First-principles data

fluorinated monoclinic HfO2(-111), with 18.3 F per nm², one impact of a neutral 25 eV Xe atom, incident along the normal, on a line that passes 1.14 Å from F 1.0 Å above the top and 1.30 Å from Hf 0.5 Å below the top, slab at 0 K, at the moment of the greatest force on the projectile by r²SCAN+rVV10 on r²SCAN geometries (remark: not checked against measurements; one trajectory, not a mean) → potential energy (relative to the slab at rest and the projectile far away) 11.53 eV
α-cristobalite SiO2(101) with 4.9 single silanols per nm², reaction O-GeCl3* + NH3 → O-GeCl2(NH2)* + HCl (co-reactant's ligand exchange; following O-H* + GeCl4 → O-GeCl3* + HCl; the grafted Ge is bonded to one O of the surface), 1.63 nm² cell by rev-vdW-DF2//r²SCAN+rVV10 (remark: not checked against measurements) → adsorption energy before reaction (negative if bound) -0.82 eV, reaction energy (from the separated reactants to the separated products) 0.19 eV, reaction energy (from the separated reactants to the adsorbed products, before desorption) -0.27 eV, desorption energy of the gaseous product 0.46 eV
pristine (1-102) facet of α-phase Al2O3, surface O atom (bonded to H and 3 Al; donating an H bond to F; 0.2 Å above the adsorbate-free surface's top heavy atom) beside reacted HF (split into F (on Al) and H (on O)), adsorbed at an areal density of 0.82/nm² by r²SCAN+rVV10 (remark: other products may be lower) → bond length O-H 0.99 Å, shortest bond length O-Al 1.87 Å, longest bond length O-Al 2.20 Å, hydrogen-bond length from H to its acceptor (donated to F) 1.75 Å
amorphous In-Ga-Zn-O (In:Ga:Zn = 5:1:3), nearest metal to an H on metal at an O vacancy holding one H (charge +1) by HSE06 ΔSCF on r²SCAN geometries (remark: not checked against measurements; a learned potential made the glass; without the cell's charged background, about 0.2 eV higher per unit of positive charge) → core-level Ga 2p binding-energy shift (relative to its element's mean in the defect-free film, mean over 5 sites where that is Ga) 0.43 eV, core-level Ga 2p binding-energy shift (relative to its element's mean in the defect-free film, lowest of 5 sites where that is Ga) 0.21 eV, core-level Ga 2p binding-energy shift (relative to its element's mean in the defect-free film, highest of 5 sites where that is Ga) 0.76 eV
cubic Ir in Fm-3m, brittle cleavage along a (111) sheet of Pb solutes occupying Ir lattice sites, Γ_Pb = 3.91 nm⁻² (1 per 4 primitive 2D cells), cell charge q = 0, cut between atomic planes spaced by 2.22 Å, post-cleavage state with Pb on the geometry-optimized surface by r²SCAN → work function (of the face with Pb) 4.22 eV
MoH2(EtCp)2 adsorbed on Mo(110) precovered with 9.1 NH per nm², slab cell with a surface area of 1.75 nm² by rev-vdW-DF2 (remark: the layer rearranges into a higher form than its reference, and a lower one may exist; an adsorbate's ring lies on the surface, and has nearly left its metal; the layer has a lower arrangement that the search missed) → C-H bond length within the adsorbate 1.16 Å
TiN(001)/a-HfO2/TiN(001) stack, interstitial H (1.6 Å into the amorphous HfO2 from the electrode's outer plane; nearest its centre are H at 0.0 Å, Ti at 1.8 Å and Hf at 2.0 Å) in a stack by PBEsol on r²SCAN geometries (remark: atoms' shifts narrowly missed their lab check; one small model of the interface; the stack has a lower, rebuilt form; includes a wider rearrangement of the stack; atoms move off their sites) → initial-state Ti 2p binding-energy shift caused by the defect (one atom 1.8 Å from the defect's centre) -0.42 eV, initial-state Hf 4f binding-energy shift caused by the defect (one atom 2.0 Å from the defect's centre) 0.42 eV, initial-state O 1s binding-energy shift caused by the defect (one atom 2.0 Å from the defect's centre) -0.29 eV, initial-state Hf 4f binding-energy shift caused by the defect (one atom 2.1 Å from the defect's centre) 0.68 eV, initial-state N 1s binding-energy shift caused by the defect (one atom 2.5 Å from the defect's centre, the lower in value of 2 sorts there) -0.11 eV, initial-state N 1s binding-energy shift caused by the defect (one atom 2.5 Å from the defect's centre, the higher in value of 2 sorts there) 0.00 eV